rev-vdW-DF2//r2SCAN+rVV10 run on Ru(EtCp)2 adsorbed on bare β-Ga2O3(010), adsorbed without dissociation, 0.73/nm² (remark: not checked against measurements; the surface is metastable, as it has a lower form) finished: E_ads (negative for stable adsorption) = -1.31 eV
r2SCAN run on amorphous In-Ga oxide (In:Ga = 2:1), O atom (bonded to 2 In and 1 Ga; 1.50 Å from the defect) at interstitial H (charge -1; as a hydroxyl; nearest metals Ga at 2.4 Å, In at 2.5 Å, In at 2.7 Å, In at 2.7 Å and In at 2.8 Å) (remark: not checked against measurements; a learned potential made the glass; metals trap two of the electrons, and in HSE06 such forms are almost never as stable as charge +1; without the cell's charged background, about 0.2 eV higher per unit of positive charge; with the core hole its sign may differ) finished: O 1s BE shift (initial state only) vs. mean O BE of the defect-free film = 0.05 eV, initial-state O 1s core-level binding energy shift relative to the same atom in the defect-free structure = 0.17 eV
PBEsol run on Mn diffusion along the coincidence interface of Cu(111) with N-terminated WC-type TaN(0001), 4:3 heterointerface supercell, azimuthal angle 30°, misfit strain of -0.6% and -0.6% accommodated in TaN (remark: the same calculation in r2SCAN missed its lab check; an idealized interface) finished: segregation energy, E_seg, with respect to the most stable bulk site in Cu (negative for attraction) = -1.01 eV
RPBE//rev-vdW-DF2 run on SiH₂Cl₂* → SiHCl₂* + H* on NbSi₂(101̄2), Si-terminated, 3.9 N(CH₃)₂ nm⁻² precoverage, A = 1.53 nm² (remark: an adsorbed state may be short-lived; it may split as it lands; the surface itself rearranges; the layer rearranges into a higher form than its reference, and a lower one may exist; getting through the layer probably has a higher barrier; the reactant is unbound in this method, so this means little) finished: intrinsic activation energy of the surface step, from the adsorbed reactant = 1.01 eV
r2SCAN run on polar orthorhombic (Pca21) HfO₂ with Tb on 12.5% of the cation sites and compensating vacancies on 3.12% of the O sites, σ = 0, Hf₂₈Tb₄O₆₂ SQS (one configuration), homogeneous P reversal through Pbcm, O anions traversing the metal planes (remark: the same calculation in r2SCAN+rVV10 missed its lab check; real films switch at far lower fields) finished: Ec,int from the path's maximum slope, forward direction = 23.1 MV/cm, Ec,int from the path's maximum slope, backward direction = 30.9 MV/cm
r2SCAN+rVV10 run on clean rhenium (0001) surface, reaction N2H4 → NHNH2* + H* (dissociative adsorption), surface supercell of 1.05 nm² (remark: this method missed its lab check on barriers) finished: activation barrier relative to the adsorbed state = 0.85 eV, transition state energy with respect to the isolated reactants = -0.89 eV, reverse barrier = 2.05 eV
RPBE on r2SCAN geometries run on NiAl (Pm3̄m, No. 221), ruthenium diffusion via vacancies, Ru on an Al site next to an Al vacancy, the lowest-energy complex having Ru shifted to Ni's site, μ limits set by elemental references or spontaneous vacancies, other phases excluded (remark: the same calculation in r2SCAN missed its lab check; a lower, disordered structure isn't counted; an upper bound; diffusion in real samples may be far faster) finished: diffusion activation energy at the equilibrium vacancy concentration under Ni-rich conditions = 2.41 eV, diffusion activation energy at the equilibrium vacancy concentration under Al-rich conditions = 3.45 eV
PBEsol run on hydroxylated α-Al2O3(0001), with 15.3 bridging OH per nm², band of the bend of OH bonded to two Al and Hf (the higher in wavenumber of 2 such; 2 modes per cell) at the reacting site before the step O-H* + O-Hf(OH)3* → (O)2Hf(OH)2* + H2O (earlier: HfCl4 binds at O-H and loses Cl as HCl, then H2O replaces the grafted group's Cl with OH, releasing HCl (three times)), 1.4 nm² cell (remark: such values missed their lab check in r2SCAN+rVV10) finished: intensity-weighted ⟨ν̃_harm⟩ = 1069 1/cm